First-principles data

| Formula | Symmetry | Case | Method | Result |
|---|---|---|---|---|
| MnCr(PO<sub>4</sub>)<sub>2</sub> | No. 11 | - | r2SCAN+U shifted to the HSE06 gap | refractive index at 589 nm (at 32° from a) 1.84; refractive index at 589 nm (along b) 1.89; refractive index at 589 nm (at 34° from c) 2.06 |
| BaTa<sub>2</sub>F<sub>12</sub> (barium tantalum fluoride) | No. 1 | - | r2SCAN meta-GGA | mean Bader charge (Ba) 1.80 e; mean Bader charge (Ta) 3.28 e; mean Bader charge (F) -0.70 e |
| RbBeTiSe<sub>3</sub> (rubidium beryllium titanium selenide) | No. 11 | - | r2SCAN+rVV10 | energy of formation -1.27 eV per atom |
| Sc-Ag-Zn compound Sc<sub>3</sub>Ag<sub>2</sub>Zn<sub>4</sub> | No. 12 | - | r2SCAN meta-GGA | elastic constant (C44) 44.7 GPa; elastic constant (C55) 48.1 GPa; elastic constant (C66) 48.8 GPa; elastic constant (C15) -21.5 GPa; elastic constant (C25) -9.6 GPa; elastic constant (C35) -13.3 GPa |
| Ca-Rh-In compound Ca<sub>2</sub>RhIn<sub>3</sub> | No. 194 | - | r2SCAN meta-GGA | interband ε2 (3 eV) 9.0; interband ε2 (5 eV) 6.1 |
| Ca<sub>4</sub>GaSb (calcium gallium antimonide) | No. 62 | - | r2SCAN meta-GGA | energy of formation -0.75 eV per atom |
| BaAg2VSeS3 | P1 | - | r2SCAN meta-GGA | resistivity times mean free path along worst axis 501 ×10⁻¹⁶ Ω m²; spin polarisation of current 19 % |
| PbInIO6 | P312 | - | r2SCAN meta-GGA | electrons per atom (filled shells, In 5p) 0.7; band centre from the valence band top (filled shells, In 5p) -4.11 eV; electrons per atom (filled shells, I 5p) 1.5; band centre from the valence band top (filled shells, I 5p) -6.48 eV; electrons per atom (filled shells, O 2p) 4.9; band centre from the valence band top (filled shells, O 2p) -2.90 eV |
| CaMgRh2Ge2 | P-3m1 | - | r2SCAN meta-GGA | shear modulus 45.7 GPa; Young's modulus 116 GPa; Poisson ratio 0.27; density 6.31 g/cm³; hydrostatic bulk modulus 80.2 GPa; universal anisotropy index 1.4 |
| Sr<sub>2</sub>Sn<sub>3</sub>O<sub>8</sub> (strontium tin oxide) | No. 186 | - | r2SCAN meta-GGA | mean Bader charge (Sr) 1.64 e; mean Bader charge (Sn) 2.51 e; mean Bader charge (O) -1.35 e |
| Sr-Ag-Zn compound Sr<sub>3</sub>Ag<sub>2</sub>Zn<sub>4</sub> | No. 12 | - | r2SCAN meta-GGA | energy of formation -0.26 eV per atom |
| NaLiPtF<sub>6</sub> (sodium lithium platinum fluoride) | No. 163 | - | r2SCAN meta-GGA | cohesive energy with spin-orbit coupling 3.75 eV/atom |
| AlRu<sub>2</sub>O<sub>6</sub> (aluminum ruthenium oxide) | No. 150 | 99Ru nuclear gamma resonance (NGR) spectrum | r2SCAN meta-GGA | mean isomer shift against Ru metal -0.14 mm/s |
| K2BaPa2O7 | I4/mmm | - | r2SCAN shifted to the HSE06 gap | refractive index at 589 nm (across c) 1.86; refractive index at 589 nm (along c) 1.91 |
| La<sub>4</sub>Ag<sub>3</sub>O<sub>4</sub>S<sub>4</sub> | No. 121 | - | r2SCAN meta-GGA | absorption of a small sphere in water (400 to 700 nm) 1.7 μm²/μm³; absorption of a small sphere in water (700 to 1350 nm) 2.9 μm²/μm³ |
| Pt₄Ni₂TaSc | Pmm2, no. 25 | - | r2SCAN meta-GGA | electrons per atom (filled shells, Pt 5d) 8.9; band centre from the Fermi level (filled shells, Pt 5d) -3.78 eV |